{"formula": "orthorhombic Ti3Pt3PbSi2", "sg": "Imm2", "xc": "rev-vdW-DF2", "E_f [eV/atom]": -0.7}
{"formula": "WAlS4", "sg": "P21/c", "xc": "DFT (r2SCAN)", "E_f [eV/atom]": -0.7}
{"formula": "cubic Mg2ScCu", "sg": "F-43m", "xc": "DFT (r2SCAN)", "E_f [eV/atom]": -0.1}
{"formula": "Cs2ThCl4Br2", "sg": "C2/m", "xc": "DFT (r2SCAN)", "E_f [eV/atom]": -2.4}
{"formula": "tetragonal HfZr2GeO8", "sg": "P-42m", "xc": "r2SCAN+D3(BJ)-ATM", "remark": "doubtful: it includes the strain energy of another functional's geometry", "E_f [eV/atom]": -3.3}
{"formula": "cubic strontium hexafluorogermanate", "sg": "Fm-3m", "xc": "hybrid DFT (HSE06)", "E_f [eV/atom]": -3.2}
{"formula": "orthorhombic Ti4N", "sg": "Cmmm", "xc": "r2SCAN+rVV10", "E_f [eV/atom]": -0.9}
{"formula": "rhombohedral Mg2Zn5STe6", "sg": "R3m", "xc": "rev-vdW-DF2", "remark": "doubtful: it includes the strain energy of another functional's geometry", "E_f [eV/atom]": -0.6}
{"formula": "orthorhombic SrCaAg2Au2Si4", "sg": "C222", "xc": "hybrid DFT (HSE06)", "E_f [eV/atom]": -0.4}
{"formula": "rhombohedral Ge8SSe3Te4", "sg": "R-3m", "xc": "hybrid DFT (HSE06)", "remark": "doubtful: it includes the strain energy of another functional's geometry", "E_f [eV/atom]": -0.1}
{"formula": "triclinic HfNbSn2S4Se4", "sg": "P-1", "xc": "rVV10", "E_f [eV/atom]": -0.7}
{"formula": "rhombohedral Au2InSnSb2", "sg": "R3m", "xc": "hybrid DFT (HSE06)", "E_f [eV/atom]": 0.0}
{"formula": "orthorhombic Ag2HgSnS2Se2", "sg": "Fmm2", "xc": "DFT (r2SCAN)", "E_f [eV/atom]": -0.3}
{"formula": "orthorhombic KAuS", "sg": "Cmcm", "xc": "r2SCAN+D4", "remark": "doubtful: it includes the strain energy of another functional's geometry", "E_f [eV/atom]": -0.9}
{"formula": "NaLiCuPS4", "sg": "I-4", "xc": "DFT (r2SCAN)", "E_f [eV/atom]": -0.9}
{"formula": "rhombohedral AlB4N5", "sg": "R3m", "xc": "PBEsol+D4", "E_f [eV/atom]": -1.2}
{"formula": "cubic MgScNiCu", "sg": "F-43m", "xc": "hybrid DFT (HSE06)", "remark": "doubtful: it includes the strain energy of another functional's geometry", "E_f [eV/atom]": -0.3}
{"formula": "tetragonal BaLa3Pd", "sg": "I4mm", "xc": "r2SCAN+D3(BJ)-ATM", "E_f [eV/atom]": -0.1}
{"formula": "monoclinic CaGe2O5", "xc": "DFT (r2SCAN)", "E_f [eV/atom]": -2.3}
{"formula": "Sr4Bi2O", "sg": "I4mm", "xc": "hybrid DFT (HSE06)", "remark": "doubtful: it includes the strain energy of another functional's geometry", "E_f [eV/atom]": -1.6}
{"formula": "tetragonal Co2AlGe", "sg": "P4/mmm", "xc": "GAM", "E_f [eV/atom]": -0.4}
{"formula": "rhombohedral Sc2AlGaN4", "sg": "R3m", "xc": "PET-OMat-S (machine-learned potential)", "E_f [eV/atom]": -1.3}
{"formula": "monoclinic CdHg2ZnTe3S", "sg": "Pm", "xc": "vdW-DF3-opt2", "remark": "doubtful: it includes the strain energy of another functional's geometry", "E_f [eV/atom]": -0.3}
{"formula": "Sc2Ti2SiGe", "sg": "Imma", "xc": "vdW-DF3-opt2", "E_f [eV/atom]": -0.7}
{"formula": "hexagonal ScTiIr", "sg": "P-62m", "xc": "DFT (PBEsol)", "E_f [eV/atom]": -0.7}
{"formula": "orthorhombic chromium tetraboride", "sg": "Pnnm", "xc": "vdW-DF-cx", "remark": "doubtful: it includes the strain energy of another functional's geometry", "E_f [eV/atom]": -0.4}
{"formula": "rhombohedral InAl4P4Sb", "sg": "R3m", "xc": "vdW-DF-C09", "remark": "doubtful: it includes the strain energy of another functional's geometry", "E_f [eV/atom]": -0.4}
{"formula": "tetragonal HfCoNiSi2", "sg": "I-4m2", "xc": "DFT (PBEsol)", "E_f [eV/atom]": -0.8}
{"formula": "scheelite-type yttrium orthoarsenate", "sg": "I41/a", "xc": "MACE-MPA-0 (machine-learned potential)", "E_f [eV/atom]": -2.5}
{"formula": "tetragonal MgTaN2", "sg": "I41/amd", "xc": "PET-OMat-S (machine-learned potential)", "E_f [eV/atom]": -1.1}
{"formula": "orthorhombic Zr2NbMoN4", "sg": "Pmm2", "xc": "DFT (PBEsol)", "E_f [eV/atom]": -1.3}
{"formula": "cubic Pt6AuSb", "sg": "Fm-3m", "xc": "vdW-DF-C09", "E_f [eV/atom]": -0.1}